Computed values

r²SCAN gives AgCd2GaO4 [I-42m] a ρ of 6.53 g/cm3, an E_compound − E_competing phases of 80 meV/atom and a cohesive energy of 3.66 eV per atom. r²SCAN predicts that Cu2Au5Al [Pbam] has a ρ of 15.11 g/cm3, an E_compound − E_competing phases of 11 meV/atom, a cohesive energy of 3.71 eV per atom and a DOS(E_F) of 0.28 per eV per atom. r²SCAN gives double perovskite Ca3ReO6 a ρ of 5.23 g/cm3, an E_compound − E_competing phases of 6 meV/atom and a cohesive energy of 5.84 eV per atom. PBEsol gives Sr8Bi5As [I-4] a ρ of 6.19 g/cm3, an E_compound − E_competing phases of 33 meV/atom and a DOS(E_F) of 0.77 per eV per atom. r²SCAN gives Y2Mo2C3 [C2/m] a ρ of 6.49 g/cm3, an E_compound − E_competing phases of -58 meV/atom, a cohesive energy of 6.50 eV per atom and a DOS(E_F) of 0.22 per eV per atom. r²SCAN predicts that V64Al31GeC32 [P-6m2] has a ρ of 5.00 g/cm3, an E_compound − E_competing phases of 0 meV/atom, a cohesive energy of 5.73 eV per atom and a DOS(E_F) of 0.58 per eV per atom. r²SCAN predicts that MgZn7O8 [P3m1] has a ρ of 5.35 g/cm3, an E_compound − E_competing phases of 12 meV/atom and a cohesive energy of 3.94 eV per atom. r2SCAN+rVV10 gives Zr3Ge2 [P4/mbm] a ρ of 7.20 g/cm3, a cohesive energy of 6.13 eV per atom and a DOS(E_F) of 0.756 per eV per atom. r2SCAN+rVV10 predicts that LuRhGe2 [Immm] has a ρ of 9.75 g/cm3, an E_compound − E_competing phases of 2 meV/atom, a cohesive energy of 5.47 eV per atom and a DOS(E_F) of 0.25 per eV per atom. r²SCAN gives CuAu3 [I4/mmm] a ρ of 16.82 g/cm3, an E_compound − E_competing phases of 17 meV/atom, a cohesive energy of 3.56 eV per atom and a DOS(E_F) of 0.26 per eV per atom. r2SCAN+rVV10 gives CaPt3O6 [Cmmm] a ρ of 10.18 g/cm3, an E_compound − E_competing phases of -42 meV/atom and a cohesive energy of 5.05 eV per atom. PBEsol predicts that Cr3B2 [P4/mbm] has a ρ of 6.78 g/cm3, an E_compound − E_competing phases of 10 meV/atom and a DOS(E_F) of 0.76 per eV per atom. Experimentally, Cr3B2 (phase not stated) has a density of 6.13 g/cm³ (pycnometry). r²SCAN gives Gd3Ni2Ga9 [Immm] a ρ of 8.20 g/cm3, an E_compound − E_competing phases of 34 meV/atom, a cohesive energy of 3.95 eV per atom and a DOS(E_F) of 0.31 per eV per atom. r2SCAN+rVV10 predicts that Y3H2 [P-3m1] has a ρ of 4.27 g/cm3, an E_compound − E_competing phases of 80 meV/atom, a cohesive energy of 3.95 eV per atom and a DOS(E_F) of 0.47 per eV per atom. r2SCAN+rVV10 predicts that CaLaMgTaO6 [Pc] has a ρ of 6.54 g/cm3, an E_compound − E_competing phases of -25 meV/atom and a cohesive energy of 6.81 eV per atom. r2SCAN+D4 predicts that TaS3 [C2/m] has a ρ of 5.80 g/cm3, an E_compound − E_competing phases of -54 meV/atom and a DOS(E_F) of 0.10 per eV per atom. Experimentally, TaS3 (monoclinic, P21/m) has a density of 6.2 g/cm³ (X-ray diffraction). r²SCAN gives FeAl2O4 [Fd-3m] a ρ of 4.29 g/cm3, an E_compound − E_competing phases of 49 meV/atom and a cohesive energy of 6.04 eV per atom. Measurements on it find a density of 4.3 g/cm³ (hercynite). r²SCAN gives Zr6F [P-31m] (no spin) a ρ of 6.43 g/cm3, a cohesive energy of 5.62 eV per atom and a DOS(E_F) of 0.597 per eV per atom. r²SCAN gives Ti8N [P-3m1] a ρ of 4.62 g/cm3, a cohesive energy of 5.17 eV per atom and a DOS(E_F) of 0.621 per eV per atom. r²SCAN predicts that ZrMoN2 [P63/mmc] has a ρ of 8.13 g/cm3, an E_compound − E_competing phases of 263 meV/atom, a cohesive energy of 6.24 eV per atom and a DOS(E_F) of 0.23 per eV per atom. r²SCAN predicts that CaGa2P2 [P63/mmc] has a ρ of 3.83 g/cm3, an E_compound − E_competing phases of -35 meV/atom and a cohesive energy of 3.72 eV per atom. In the lab, it shows a density of 3.853 g/cm³ (hexagonal, single crystal, 200 K, X-ray density). r²SCAN predicts that Ti2AlGe3 [Amm2] has a ρ of 5.96 g/cm3, an E_compound − E_competing phases of -7 meV/atom, a cohesive energy of 4.57 eV per atom and a DOS(E_F) of 0.30 per eV per atom. r²SCAN gives ZrMoGe [Pnma] a ρ of 8.23 g/cm3, an E_compound − E_competing phases of -31 meV/atom, a cohesive energy of 5.72 eV per atom and a DOS(E_F) of 0.40 per eV per atom. r2SCAN+rVV10 predicts that InAsTe3 [P21/m] has a ρ of 6.32 g/cm3, an E_compound − E_competing phases of 25 meV/atom, a cohesive energy of 2.84 eV per atom and a DOS(E_F) of 0.02 per eV per atom.